Calculated properties

triclinic Ga5GeSb3Te [P1]
functional: hybrid DFT (HSE06)
theoretical least direct gap: 0.94 eV
theoretical band gap with spin-orbit coupling: 0.72 eV